First-principles data

1. wurtzite GaN (space group P63mc), Ga on N's site, net spin 1 μB at charge +3 and 2 μB at charge +2, in a metastable form at charge +2: HISS (remark: one charge is never the lowest (negative U)) configuration-coordinate difference ΔQ between the q = +3 and q = +2 equilibrium geometries 10.14 amu^½ Å, peak atomic displacement for the +3/+2 charge-state pair 1.13 Å
2. monoclinic HfO2, magnesium on the hafnium site (MgHf), total spin moment of 1 μB in the -1 charge state and 0 μB in the -2 charge state: HSE06 (remark: one charge is never the lowest (negative U)) configuration-coordinate difference ΔQ between the q = -1 and q = -2 equilibrium geometries 3.12 amu^½ Å, peak atomic displacement for the -1/-2 charge-state pair 0.17 Å
3. α-quartz SiO2 (space group P3221), Re on Si's site, net spin 1 μB at charge +2 and 2 μB at charge +1: HSE06 configuration-coordinate difference ΔQ between the q = +2 and q = +1 equilibrium geometries 2.38 amu^½ Å, peak atomic displacement for the +2/+1 charge-state pair 0.27 Å
4. monoclinic ZrO2, rhenium on the zirconium site (ReZr), total spin moment of 1 μB in the -4 charge state and 0 μB in the -5 charge state: r²SCAN (remark: one charge is never the lowest (negative U)) configuration-coordinate difference ΔQ between the q = -4 and q = -5 equilibrium geometries 1.72 amu^½ Å, peak atomic displacement for the -4/-5 charge-state pair 0.10 Å